{"formula": "Ta2NbWC4", "sg": "P4mm", "xc": "HSE06", "remark": "doubtful: it includes the strain energy of another functional's geometry", "formation energy [eV per atom]": -0.47}
{"formula": "SrCo3Rh2P2", "sg": "Cm", "xc": "optB86b-vdW", "remark": "doubtful: it includes the strain energy of another functional's geometry", "formation energy [eV per atom]": -0.52}
{"formula": "Y4GeBiTe2", "sg": "P2/m", "xc": "PET-MAD-S 1.6 (machine-learned potential)", "formation energy [eV per atom]": -1.42}
{"formula": "Sc2ZrN2", "sg": "R-3m", "xc": "r²SCAN+SOC", "remark": "doubtful: it includes the strain energy of another functional's geometry", "formation energy [eV per atom]": -1.69}
{"formula": "MgCuP", "sg": "P6_3mc", "xc": "PBEsol", "formation energy [eV per atom]": -0.42}
{"formula": "ZrAu", "sg": "P4/nmm", "xc": "HSE06", "remark": "doubtful: it includes the strain energy of another functional's geometry", "formation energy [eV per atom]": -0.58}
{"formula": "PdTeI", "sg": "P4_2/mmc", "xc": "rMS-RPBEl", "remark": "doubtful: it includes the strain energy of another functional's geometry", "formation energy [eV per atom]": -0.34}
{"formula": "Hf2TiSe4Te2", "sg": "Cm", "xc": "r²SCAN+D3(BJ)", "formation energy [eV per atom]": -1.27}